Computed values

When Pb3Se4Sn2Te in R3m, rhombohedral is calculated with mBEEF, the mean electron mass is 0.17 m_e.

We ran HSE06 on BiSSb3Te5 in R3m, rhombohedral and found that its mean electron mass is 0.36 m_e.